DFT results

crystal & case & functional & remark & result \\
\hline
CsCl-type FeAl & +2% uniaxial deformation along [001] & DFT (PBEsol) & without LO-TO splitting & highest-frequency Γ mode without LO–TO splitting 359 1/cm \\
rhombohedral Sb$_2$Se$_3$ & - & PET-OMAD-S+D3(BJ) (machine-learned potential) & - & lowest optical-branch frequency at the BZ center (negative for an imaginary mode) 55.43 1/cm \\